Simulation summary

Compound	System	Theory	Remark	Smallest-magnitude principal value of the ¹⁷⁷Hf hyperfine tensor [MHz]	Intermediate-magnitude principal value of the ¹⁷⁷Hf hyperfine tensor [MHz]	Largest-magnitude principal value of the ¹⁷⁷Hf hyperfine tensor [MHz]
monoclinic HfO2	W interstitial (W(i)), charge +3, spin 1/2, about C1 symmetry, nucleus: Hf with 7 O at 2.04 to 2.25 Å, 3.86 Å from the atom with the most spin	HSE06	hardly checked against measurements for such a metal; the isotropic part lacks core polarization	8.70	8.87	10.8